formula & symmetry & case & theory & remark & result \\
\hline
LiLuS2 & I41/amd & (101) slab, slab thickness = 9.5 Å & HISS+SOC & - & EA 2.88 eV \\
MgYAg6 & C2/m & neutral missing Ag atom (VAg) (next to 8 Ag, 3 Mg and 1 Y), relative to the pure elements, supercell of 32 atoms & DFT-r2SCAN & - & ΔEf 0.81 eV \\
Nb2O2F3 & C2/c & (001) slab, slab thickness = 5.4 Å & DFT-r2SCAN & - & density of states within about 0.2 eV of the Fermi energy 0.345 states/eV per atom \\
AcFBrI & - & S incorporated on the F sublattice (SF) in a sheet, 1 out of 9 & DFT-PBEsol & doubtful & ionisation energy 6.19 eV \\
Ti5NbAl6 & Immm & (001) surface, 17.8 Å film & HSEsol & - & calculated VBM–CBM gap 0.00 eV \\
Sr2CdPAs & Cmc21 & (110) slab, slab thickness = 12.6 Å & HISS+SOC & doubtful: it includes the strain energy of another functional's geometry & E_surf 0.94 J/m2 \\
Y2Ge3 & Immm & neutral interstitial Y (Y_i), 25-site supercell & DFT-PBEsol & - & maximum host-atom displacement 2.726 angstrom \\
NiCuZnAl & P4mm & (110) slab, slab thickness = 6.1 Å & DFT-HSE06 & doubtful & density of states within about 0.2 eV of the Fermi energy 0.276 states/eV per atom \\
Ga5AlN3As3 & P31m & (10-10) slab, slab thickness = 16.0 Å & DFT-PBEsol & - & calculated VBM–CBM gap 0.00 eV \\
Sr2OTe & Cmcm & - & DFT-PBEsol & - & heat of formation -2.20 eV/atom \\
VCr5Pd2 & P-4m2 & - & DFT-r2SCAN & - & bulk modulus K 224 GPa \\
La2ZnO2 & I4/mmm & neutral interstitial La (La_i), 25-site supercell & DFT-HSE06 & - & density of states within about 0.4 eV of the Fermi energy 0.356 states/eV per atom \\
CsNaPo & P4/nmm & - & DFT-PBEsol & - & lowest Γ-point phonon frequency excluding acoustic modes (imaginary reported as negative) 37.63 cm^-1; direction-averaged optical dielectric constant 5.053; long-wavelength index of refraction (isotropic average) 2.248 \\
TaFeB4 & P6/mmm & (11-20) slab, slab thickness = 9.3 Å & DFT-HSE06 & doubtful: the cells may be in different spin or electronic states, so their differences needn't come from the stated change & density of states within about 0.2 eV of the Fermi energy 0.255 states/eV per atom \\
CaPb2Te3 & P-3m1 & - & SOGGA & - & heat of formation -0.74 eV/atom \\
Mn & P63/mmc & neutral interstitial Mn (Mn_i), relative to the pure elements, supercell of 36 atoms & DFT-r2SCAN & doubtful: the cell, or its vacuum, may be too small for this result & ΔEf 3.97 eV \\